compound & symmetry & system & theory & result & experiment \\
\hline
tetragonal SnGe₃SSe₃ & I4mm, no. 107 & - & HSE06 & onset energy of strong light absorption (abs. coeff. 10/μm) 1.007 eV; 589 nm reflectivity 59.18 %; n(589 nm) 5.462; imaginary part of the refractive index at 589 nm 3.429; n(193 nm) 1.166; imaginary part of the refractive index at 193 nm 1.929 & - \\
rhombohedral La₂AlInO₆ & R3̄, no. 148 & keeping the La₂ScAlO₆ lattice & PBEsol & onset energy of strong light absorption (abs. coeff. 10/μm) 4.900 eV; 589 nm reflectivity 15.12 %; n(589 nm) 2.272; imaginary part of the refractive index at 589 nm 0.000; n(193 nm) 2.479; imaginary part of the refractive index at 193 nm 0.948 & - \\
orthorhombic PbAl₂HfO₆ & Amm2, no. 38 & - & r2SCAN+rVV10 & onset energy of strong light absorption (abs. coeff. 10/μm) 4.860 eV; 589 nm reflectivity 13.53 %; n(589 nm) 2.163; imaginary part of the refractive index at 589 nm 0.000; n(193 nm) 2.392; imaginary part of the refractive index at 193 nm 1.018 & - \\
triclinic WSI₄ & P1̄, no. 2 & - & r2SCAN+D3(BJ) & onset energy of strong light absorption (abs. coeff. 10/μm) 1.023 eV; 589 nm reflectivity 32.49 %; n(589 nm) 2.928; imaginary part of the refractive index at 589 nm 1.385; n(193 nm) 1.599; imaginary part of the refractive index at 193 nm 0.975 & - \\
AgAlO2 & Pna21 & - & HSE06 & onset energy of strong light absorption (abs. coeff. 10/μm) 5.006 eV; 589 nm reflectivity 9.358 %; n(589 nm) 1.881; imaginary part of the refractive index at 589 nm 0.000; n(193 nm) 2.102; imaginary part of the refractive index at 193 nm 0.478 & - \\
tetragonal HfZrSi₂O₈ & P4̄2m, no. 111 & - & PBEsol & onset energy of strong light absorption (abs. coeff. 10/μm) 4.970 eV; 589 nm reflectivity 16.51 %; n(589 nm) 2.369; imaginary part of the refractive index at 589 nm 0.001; n(193 nm) 2.808; imaginary part of the refractive index at 193 nm 1.044 & - \\
cyclohexasulfur (S) & - & biaxially strained by -1.5% in the (112̄0) plane & rev-vdW-DF2 & onset energy of strong light absorption (abs. coeff. 10/μm) 2.603 eV; 589 nm reflectivity 28.92 %; n(589 nm) 3.324; imaginary part of the refractive index at 589 nm 0.079; n(193 nm) 1.752; imaginary part of the refractive index at 193 nm 0.597 & unstrained S (Fddd): refractive index 2.038 (native sulphur) \\
CsPbBr3 & P4/mbm & - & r2SCAN & onset energy of strong light absorption (abs. coeff. 10/μm) 3.223 eV; 589 nm reflectivity 14.35 %; n(589 nm) 2.220; imaginary part of the refractive index at 589 nm 0.002; n(193 nm) 1.607; imaginary part of the refractive index at 193 nm 0.548 & - \\
tetragonal Ca₂HfGeO₆ & I4/m, no. 87 & - & HSE06 & onset energy of strong light absorption (abs. coeff. 10/μm) 7.220 eV; 589 nm reflectivity 9.619 %; n(589 nm) 1.899; imaginary part of the refractive index at 589 nm 0.000 & - \\
spinel Ni₂GeO₄ & - & - & mBEEF & onset energy of strong light absorption (abs. coeff. 10/μm) 2.919 eV; 589 nm reflectivity 15.11 %; n(589 nm) 2.272; imaginary part of the refractive index at 589 nm 0.000; n(193 nm) 1.742; imaginary part of the refractive index at 193 nm 1.132 & - \\
BaSc4O7 & Pmmn & - & PBEsol & onset energy of strong light absorption (abs. coeff. 10/μm) 4.699 eV; 589 nm reflectivity 12.89 %; n(589 nm) 2.120; imaginary part of the refractive index at 589 nm 0.000; n(193 nm) 2.534; imaginary part of the refractive index at 193 nm 1.208 & - \\
orthorhombic ZrTeF₂ & Pmmn, no. 59 & - & r2SCAN & onset energy of strong light absorption (abs. coeff. 10/μm) 1.990 eV; 589 nm reflectivity 38.85 %; n(589 nm) 4.184; imaginary part of the refractive index at 589 nm 0.704; n(193 nm) 1.029; imaginary part of the refractive index at 193 nm 1.479 & - \\
cotunnite HfO₂ & Pnma, no. 62 & - & DSH & onset energy of strong light absorption (abs. coeff. 10/μm) 7.178 eV; 589 nm reflectivity 13.64 %; n(589 nm) 2.171; imaginary part of the refractive index at 589 nm 0.000; n(193 nm) 2.622; imaginary part of the refractive index at 193 nm 0.013 & HfO2 (phase not stated): refractive index 1.95 (infrared) \\
rhombohedral KNaLiAu₃P₂ & R3m, no. 160 & - & SOGGA11-X & onset energy of strong light absorption (abs. coeff. 10/μm) 2.382 eV; n(589 nm) 3.575; n(193 nm) 1.643; imaginary part of the refractive index at 193 nm 2.141 & - \\
tetragonal O & P4₂/mnm, no. 136 & - & HSE06+D3 & onset energy of strong light absorption (abs. coeff. 10/μm) 8.435 eV; 589 nm reflectivity 1.783 %; n(589 nm) 1.308; imaginary part of the refractive index at 589 nm 0.000; n(193 nm) 1.414; imaginary part of the refractive index at 193 nm 0.000 & O2 (solid): refractive index 1.25 (4 K) \\
AuAlTiSe4 & I-4 & on the lattice of AgAlTiSe4 & CAM-B3LYP & onset energy of strong light absorption (abs. coeff. 10/μm) 4.743 eV; 589 nm reflectivity 17.44 %; n(589 nm) 2.434; imaginary part of the refractive index at 589 nm 0.000; n(193 nm) 2.382; imaginary part of the refractive index at 193 nm 1.728 & - \\
orthorhombic SnO₂ & Ama2, no. 40 & - & HSE06 & onset energy of strong light absorption (abs. coeff. 10/μm) 4.362 eV; 589 nm reflectivity 5.927 %; n(589 nm) 1.644; imaginary part of the refractive index at 589 nm 0.000; n(193 nm) 1.328; imaginary part of the refractive index at 193 nm 0.558 & SnO2 (P42/mnm): refractive index 2.09 (at 589 nm) \\
tetragonal Ba₂OTe & P4/nmm, no. 129 & - & optB86b-vdW & onset energy of strong light absorption (abs. coeff. 10/μm) 2.819 eV; 589 nm reflectivity 21.81 %; n(589 nm) 2.749; imaginary part of the refractive index at 589 nm 0.100; n(193 nm) 1.653; imaginary part of the refractive index at 193 nm 1.935 & - \\
orthorhombic CaCu₃InS₄ & Ama2, no. 40 & - & r2SCANh & onset energy of strong light absorption (abs. coeff. 10/μm) 2.735 eV; 589 nm reflectivity 24.62 %; n(589 nm) 2.966; imaginary part of the refractive index at 589 nm 0.087; n(193 nm) 2.398; imaginary part of the refractive index at 193 nm 1.533 & - \\
Tl6WO12 & R-3 & - & r2SCAN & onset energy of strong light absorption (abs. coeff. 10/μm) 2.401 eV; 589 nm reflectivity 24.01 %; n(589 nm) 2.881; imaginary part of the refractive index at 589 nm 0.322; n(193 nm) 1.541; imaginary part of the refractive index at 193 nm 0.935 & - \\
Ca2CuInO3S & P4/nmm & on the lattice of Sr2CuInO3S & PBEsol & onset energy of strong light absorption (abs. coeff. 10/μm) 2.478 eV; 589 nm reflectivity 20.28 %; n(589 nm) 2.593; imaginary part of the refractive index at 589 nm 0.318; n(193 nm) 1.827; imaginary part of the refractive index at 193 nm 1.610 & - \\
cubic RhBiSe & P2₁3, no. 198 & - & r2SCAN & onset energy of strong light absorption (abs. coeff. 10/μm) 1.022 eV; 589 nm reflectivity 51.94 %; n(589 nm) 4.010; imaginary part of the refractive index at 589 nm 2.876; n(193 nm) 1.230; imaginary part of the refractive index at 193 nm 1.558 & - \\
LiLuCl4 & I41/a & - & HSE06 & onset energy of strong light absorption (abs. coeff. 10/μm) 6.606 eV; 589 nm reflectivity 8.872 %; n(589 nm) 1.849; imaginary part of the refractive index at 589 nm 0.000; n(193 nm) 2.396; imaginary part of the refractive index at 193 nm 0.052 & - \\
trigonal Mg₂HgBeTe₄ & P3m1, no. 156 & - & r2SCAN & onset energy of strong light absorption (abs. coeff. 10/μm) 2.528 eV; 589 nm reflectivity 24.11 %; n(589 nm) 2.911; imaginary part of the refractive index at 589 nm 0.217; n(193 nm) 1.694; imaginary part of the refractive index at 193 nm 2.360 & - \\
monoclinic YLuH₂O₂S₂ & Pm, no. 6 & biaxially strained by +1.2% in the (001) plane & HSE06 & onset energy of strong light absorption (abs. coeff. 10/μm) 4.731 eV; 589 nm reflectivity 13.73 %; n(589 nm) 2.178; imaginary part of the refractive index at 589 nm 0.000; n(193 nm) 2.726; imaginary part of the refractive index at 193 nm 1.442 & - \\
monoclinic Sc₂In₂As₃F₃ & C2, no. 5 & - & HSE06 & onset energy of strong light absorption (abs. coeff. 10/μm) 1.847 eV; 589 nm reflectivity 36.29 %; n(589 nm) 3.827; imaginary part of the refractive index at 589 nm 0.853; n(193 nm) 1.348; imaginary part of the refractive index at 193 nm 1.528 & - \\
cubic Cs₃SF & Pm3̄m, no. 221 & - & TM & onset energy of strong light absorption (abs. coeff. 10/μm) 2.868 eV; 589 nm reflectivity 14.39 %; n(589 nm) 2.222; imaginary part of the refractive index at 589 nm 0.001; n(193 nm) 1.613; imaginary part of the refractive index at 193 nm 0.477 & - \\
trigonal MgIn₂SnO₆ & P3̄m1, no. 164 & - & TASK & onset energy of strong light absorption (abs. coeff. 10/μm) 3.758 eV; 589 nm reflectivity 10.97 %; n(589 nm) 1.983; imaginary part of the refractive index at 589 nm 0.104; n(193 nm) 1.845; imaginary part of the refractive index at 193 nm 0.488 & - \\
trigonal NaGaW₂O₈ & P3̄m1, no. 164 & - & HSE06 & onset energy of strong light absorption (abs. coeff. 10/μm) 6.495 eV; 589 nm reflectivity 8.255 %; n(589 nm) 1.806; imaginary part of the refractive index at 589 nm 0.000; n(193 nm) 2.635; imaginary part of the refractive index at 193 nm 0.050 & - \\
BaSrLaBiO6 & Cm & - & HSE06 & onset energy of strong light absorption (abs. coeff. 10/μm) 4.401 eV; 589 nm reflectivity 11.12 %; n(589 nm) 2.001; imaginary part of the refractive index at 589 nm 0.000; n(193 nm) 2.204; imaginary part of the refractive index at 193 nm 0.077 & - \\
monoclinic PbTiAs₂O₈ & C2/m, no. 12 & keeping the BaTiAs₂O₈ lattice & PBEsol & onset energy of strong light absorption (abs. coeff. 10/μm) 3.116 eV; 589 nm reflectivity 16.02 %; n(589 nm) 2.335; imaginary part of the refractive index at 589 nm 0.000; n(193 nm) 1.828; imaginary part of the refractive index at 193 nm 1.217 & - \\
monoclinic MgZnSnO₄ & Cm, no. 8 & - & HSE06 & onset energy of strong light absorption (abs. coeff. 10/μm) 4.840 eV; 589 nm reflectivity 8.106 %; n(589 nm) 1.796; imaginary part of the refractive index at 589 nm 0.000; n(193 nm) 1.964; imaginary part of the refractive index at 193 nm 0.323 & - \\